First-principles data

- AlGaInTe3 (#8): LDA (remark: doubtful: it includes the strain energy of another functional's geometry) ΔHf -0.30 eV per atom
- SnAg2Te3(100) surface (#36), 20.2 Å thin film: GGA-PBEsol E_surf 0.19 J/m^2
- ordered Ga0.4Al0.6 (#166), neutral Al self-interstitial, 65-site supercell, μ_Al at the Al-rich limit: PET-OMat-S (machine-learned potential) (remark: doubtful: a label or description may not fit the structure that was computed) formation energy E_f 1.24 eV
- ordered ZrSe1.5Te0.5 (#9), 2D sheet, 1 layer thick: rVV10 ΔHf -1.09 eV per atom
- Mn3CrMo2 (#166): PBEsol+DMFT largest persistent d-electron local moment in the paramagnet 0.483 μ_B, largest instantaneous d-shell moment m_inst 2.053 μ_B
- In3Sn (I4/mmm), (100) surface, 4.7 Å film: r²SCAN mean nearest-neighbour distance 3.205 angstrom, slab thickness between the outermost nuclei 3.677 angstrom, shortest interatomic contact 3.180 angstrom
- AlCuNiNb (#216), neutral Al-on-Nb antisite defect, 32-atom cell, chemical potentials of the pure elements: SevenNet-0 (machine-learned potential) formation energy E_f -0.36 eV
- ZnCd5Se4Te2 (#8): HSE calculated widest band gap in the vicinity of the Fermi level 1.329 eV, calculated E_gap (HOMO-LUMO) 1.329 eV
- akimotoite (magnesium metasilicate), Au substitutional on Si, substituted fraction x = 1/8: GGA-PBEsol total magnetization of the cell 1 μ_B, maximum site-projected spin moment 0.354 μ_B
- ZnMgSrF6 (#149): SevenNet-0 (machine-learned potential) atomic volume 14.5 Å^3/atom
- Zn2IrY8(110) surface (#12), 14.5 Å thin film: r²SCAN density of states N(E) averaged over approximately EF ± 0.2 eV 0.895 states/eV per atom
- Ag2NaSbBr6 (#146), neutral Ag self-interstitial, 30-atom supercell: HSE calculated widest band gap in the vicinity of the Fermi level 1.410 eV, calculated E_gap (HOMO-LUMO) 0.674 eV, total magnetization of the cell 1 μ_B, maximum site-projected spin moment 0.262 μ_B
- ordered AgBS0.5Se1.5 (#5): PBEsol+D3(BJ) (remark: doubtful) hole effective mass (harmonic mean over directions) 0.723 m₀
- Pt2HfS3Se3 (#156), Te substitutional on Se (site 2 of 3), substituted fraction x = 1/12: GGA-PBEsol calculated E_gap (HOMO-LUMO) 0.000 eV
- SnHgCu2S3Se (#8), Cl substitutional on Se, substituted fraction x = 1/4: r²SCAN lattice parameter a 7.978 angstrom, b-axis length 7.982 angstrom, lattice constant c 6.793 angstrom, mean dopant–neighbour distance over the 4 closest atoms 2.693 angstrom, relative change in mean atomic volume 0.588 %
- AuSr8As5 (#82), neutral Sr monovacancy (site 2 of 2), 28-atom cell, chemical potentials of the pure elements: GGA-PBEsol formation energy E_f 3.22 eV